Calculations on Ca<sub>4</sub>Al<sub>6</sub>O<sub>12</sub>S (I-43m, cubic) with r2SCAN yield a ΔH<sub>f</sub> of -3.25 eV/atom.

With HSEsol, we obtain for BiZn<sub>2</sub>VO<sub>6</sub> (P-1, triclinic) a cell volume per atom of 12.7 Å³/atom.

With r2SCANh, we obtain for Mn<sub>3</sub>WO<sub>6</sub> (R-3, rhombohedral) (elements: metals) a lowest antisite pair formation energy of 1.80 eV.

With LDA, we obtain for CaNi<sub>3</sub> (R-3m, rhombohedral) a density ρ of 6.75 g/cc, an E<sub>hull</sub> (compound itself excluded from the hull) of -3 meV per atom and an electronic DOS g(E<sub>F</sub>) of 0.91 per eV per atom.

With r2SCAN, we obtain for the (40-1) surface of Ag18PdN6Se5O18 (P1) (remark: may be polar) a surface energy per unit area of 0.61 J/m^2.

With optB86b-vdW, we obtain for Ca<sub>4</sub>MgN (Cmcm, orthorhombic) a ΔH<sub>f</sub> of -0.46 eV/atom.

With an optimally tuned hybrid (PBE-based, with a spin-orbit correction), we obtain for LaCu<sub>3</sub>Se<sub>3</sub> (P-31m, trigonal) a theoretical direct–fundamental bandgap difference (optimally tuned hybrid functional) of 0.22 eV.

Calculations on RbCu<sub>2</sub>TaTe<sub>4</sub> (Ama2, orthorhombic) with r2SCAN+rVV10 yield a density ρ of 6.08 g/cc, an E<sub>hull</sub> (compound itself excluded from the hull) of -5 meV per atom and a cohesion energy of 3.96 eV/atom.